Within ωB97X-D3(BJ), gaseous SnCl3(NCO) (name: trichloro(isocyanato)tin) is found to have a Sn-Cl distance (center to ligand) of 2.279 Å, a Sn-N distance of 1.980 Å, a Cl-Sn-Cl angle of 110 degrees, a smallest Cl-Sn-N angle of 109 degrees and a largest Cl-Sn-N angle of 110 degrees. the TS of the ligand exchange SnCl₄(g) + Si₂H₆(g) → SnHCl₃(g) + SiH₃SiH₂Cl(g) (singlet path) was studied in ωB97X-D3(BJ), where its Sn-Cl distance (breaking bond) equals 2.44 Å, its Sn-Cl Mayer bond order (breaking bond) equals 0.64, its Si-H distance (breaking bond) equals 1.69 Å, its Si-H Mayer bond order (breaking bond) equals 0.45, its Sn-H distance (forming bond) equals 1.86 Å and its Sn-H Mayer bond order (forming bond) equals 0.47. the insertion reaction SnCl₄ + SiF₂ → Sn(SiClF₂)Cl₃ in the gas phase was studied in ωB97X-D3(BJ), where its Sn-Cl distance (broken bond, in the product) equals 3.72 Å, its Sn-Cl Mayer bond order (broken bond, in the product) equals 0.04, its Sn-Si distance (new bond in the product) equals 2.53 Å, its Sn-Si Mayer bond order (new bond in the product) equals 0.85, its Si-Cl distance (new bond in the product) equals 2.01 Å and its Si-Cl Mayer bond order (new bond in the product) equals 1.27. gaseous SnCl(NMe2)⁺ (doublet, cation of: chloro(dimethylamido)tin) was studied in ωB97X-D3(BJ) (remark: a structure keeps a stray imaginary mode), where its Sn-Cl distance equals 2.299 Å, its Sn-N distance equals 2.280 Å and its Cl-Sn-N angle equals 92 degrees. gaseous SnCl2(NHMe2)⁺ (doublet, cation of: dichloro(dimethylamine)tin) was studied in ωB97X-D3(BJ), where its Sn-Cl distance (center to ligand) equals 2.284 Å, its Sn-N distance equals 2.217 Å, its Cl-Sn-Cl angle equals 114 degrees, its smallest Cl-Sn-N angle equals 98 degrees and its largest Cl-Sn-N angle equals 99 degrees. Within ωB97X-D3(BJ), gaseous SnCl2(OH2) (name: aquadichlorotin) is found to have a Sn-Cl distance (center to ligand) of 2.399 Å, a Sn-O distance of 2.400 Å, a Cl-Sn-Cl angle of 97 degrees and a Cl-Sn-O angle of 81 degrees. the complex of Sn(CH₃)Cl₃ with Al(CH₃)₂Cl formed when SnCl₄ and Al(CH₃)₃ exchange ligands in the gas phase (singlet) was studied in ωB97X-D3(BJ), where its Sn-Cl distance (bond that the reaction breaks) equals 2.90 Å, its Sn-Cl Mayer bond order (bond that the reaction breaks) equals 0.30, its Al-C distance (bond that the reaction breaks) equals 4.21 Å, its Al-C Mayer bond order (bond that the reaction breaks) equals 0.00, its Sn-C distance (bond that the reaction forms) equals 2.10 Å and its Sn-C Mayer bond order (bond that the reaction forms) equals 1.10. gaseous SnCl2(NMe2)2⁻ (doublet, anion of: dichlorobis(dimethylamido)tin) was studied in ωB97X-D3(BJ), where its Sn-Cl distance (center to ligand) equals 2.554 Å, its Sn-N distance (center to ligand) equals 2.051 Å, its Cl-Sn-Cl angle equals 158 degrees, its smallest Cl-Sn-N angle equals 94 degrees, its largest Cl-Sn-N angle equals 100 degrees and its N-Sn-N angle equals 98 degrees. Within ωB97X-D3(BJ), gaseous SnCl(NH2)⁺ (doublet, cation of: amidochlorotin) is found to have a Sn-Cl distance of 2.291 Å, a Sn-N distance of 2.369 Å and a Cl-Sn-N angle of 86 degrees. Within PBE0-D3(BJ), gaseous SnCl2(py) (py: pyridine) is found to have a Sn-Cl distance (centre to ligand) of 2.413 Å, a Sn-N distance (centre to ligand) of 2.356 Å, an intrinsic atomic orbital charge on the central Sn of 0.69 e and a Bader charge on the central Sn of 1.20 e. Within ωB97X-D3(BJ), the vapor-phase conversion of SnCl₄ and AlH(CH₃)₂ into SnHCl₃ and Al(CH₃)₂Cl by exchange of ligands is found to have a Sn-Cl distance (reacting bond in the first reactant) of 2.28 Å, a Sn-Cl Mayer bond order (reacting bond in the first reactant) of 1.04, a Hirshfeld charge on the Sn in the first reactant of 0.56 e, a Al-H distance (reacting bond in the second reactant) of 1.59 Å, a Al-H Mayer bond order (reacting bond in the second reactant) of 0.94 and a Hirshfeld charge on the Al in the second reactant of 0.55 e. Within ωB97X-D3(BJ), the reaction of SnCl₂ with HCOOH to form Sn(HCOO)Cl and HCl in the gas phase is found to have a Sn-Cl distance (reacting bond in the first reactant) of 2.35 Å, a Sn-Cl Mayer bond order (reacting bond in the first reactant) of 1.01, a Hirshfeld charge on the Sn in the first reactant of 0.49 e, a H-O distance (reacting bond in the second reactant) of 0.97 Å and a H-O Mayer bond order (reacting bond in the second reactant) of 0.95. gaseous SnClBr⁻ (doublet, anion of: bromochlorotin) was studied in ωB97X-D3(BJ), where its Sn-Cl distance equals 2.476 Å, its Sn-Br distance equals 2.629 Å and its Br-Sn-Cl angle equals 97 degrees. Within ωB97X-D3(BJ), gaseous SnClBr3⁻ (doublet, anion of: tribromochlorotin) is found to have a Sn-Cl distance of 2.384 Å, a shortest Sn-Br distance (center to ligand) of 2.544 Å, a longest Sn-Br distance (center to ligand) of 2.648 Å, a smallest Br-Sn-Br angle of 104 degrees, a largest Br-Sn-Br angle of 142 degrees and a Br-Sn-Cl angle of 100 degrees. Within ωB97X-D3(BJ), gaseous SnCl2(OH)2⁻ (doublet, anion of: dichlorodihydroxotin) is found to have a Sn-Cl distance (center to ligand) of 2.514 Å, a Sn-O distance (center to ligand) of 1.994 Å, a Cl-Sn-Cl angle of 166 degrees, a smallest Cl-Sn-O angle of 93 degrees, a largest Cl-Sn-O angle of 96 degrees and a O-Sn-O angle of 106 degrees. Within PBE0-D3(BJ), gaseous SnCl4 is found to have a Sn-Cl distance (centre to ligand) of 2.289 Å, an intrinsic atomic orbital charge on the central Sn of 1.31 e and a Bader charge on the central Sn of 2.07 e. Within PBE0-D3(BJ), gaseous SnCl(OiPr)3 is found to have a Sn-Cl distance (centre to ligand) of 2.326 Å, a Sn-O distance (centre to ligand) of 1.940 Å, an intrinsic atomic orbital charge on the central Sn of 1.66 e and a Bader charge on the central Sn of 2.36 e. the gas-phase TS for protolytic formation of Sn(HCOO)Cl₃ from SnCl₄ and HCOOH with release of HCl (singlet path) was studied in ωB97X-D3(BJ), where its Sn-Cl distance (breaking bond) equals 2.93 Å, its Sn-Cl Mayer bond order (breaking bond) equals 0.32, its H-O distance (breaking bond) equals 1.61 Å, its H-O Mayer bond order (breaking bond) equals 0.12, its Sn-O distance (forming bond) equals 2.00 Å and its Sn-O Mayer bond order (forming bond) equals 0.72. Within ωB97X-D3(BJ), gaseous SnCl3(OSiMe3) (name: trichloro(trimethylsiloxo)tin) is found to have a Sn-Cl distance (center to ligand) of 2.283 Å, a Sn-O distance of 1.905 Å, a Cl-Sn-Cl angle of 109 degrees, a smallest Cl-Sn-O angle of 108 degrees and a largest Cl-Sn-O angle of 111 degrees. Within ωB97X-D3(BJ), gaseous SnCl2(OMe2)⁺ (doublet, cation of: dichloro(dimethyl ether)tin) is found to have a Sn-Cl distance (center to ligand) of 2.281 Å, a Sn-O distance of 2.143 Å, a Cl-Sn-Cl angle of 115 degrees, a smallest Cl-Sn-O angle of 98 degrees and a largest Cl-Sn-O angle of 99 degrees. the vapor-phase conversion of SnCl₄ and AlH₃ into SnHCl₃ and AlH₂Cl by exchange of ligands was studied in ωB97X-D3(BJ), where its Sn-Cl distance (reacting bond in the first reactant) equals 2.28 Å, its Sn-Cl Mayer bond order (reacting bond in the first reactant) equals 1.04, its Hirshfeld charge on the Sn in the first reactant equals 0.56 e, its Al-H distance (reacting bond in the second reactant) equals 1.59 Å, its Al-H Mayer bond order (reacting bond in the second reactant) equals 0.95 and its Hirshfeld charge on the Al in the second reactant equals 0.49 e. Within ωB97X-D3(BJ), gaseous SnCl3(OiPr) (name: trichloro(isopropoxo)tin) is found to have a Sn-Cl distance (center to ligand) of 2.285 Å, a Sn-O distance of 1.921 Å, a smallest Cl-Sn-Cl angle of 109 degrees, a largest Cl-Sn-Cl angle of 110 degrees, a smallest Cl-Sn-O angle of 107 degrees and a largest Cl-Sn-O angle of 112 degrees.